DFT results

Calculations on a F-on-O substitution (4-fold site) in tetragonal Ti3O4 (I4/mmm) (1/20 substitution) with SevenNet-0 (machine-learned potential) yield a substitution energy of 0.53 eV. With AM05, we obtain for a Pt-on-Ni substitution in rhombohedral NiRh3Ca2 (R-3m) (1/4 substitution) (remark: doubtful: it includes the strain energy of another functional's geometry) a substitution energy of -1.13 eV.